DFT results

compound & space group & method & phonon-limited in-plane resistivity ρab at room temperature [uOhm cm] & c-axis ρe-ph at room temperature [uOhm cm] & λep & electronic mean free path ℓ at room temperature [nm] \\
\hline
hexagonal VP & P-6m2 & DFT (r2SCAN) & 33.46 & 16.89 & 0.123 & 13.48 \\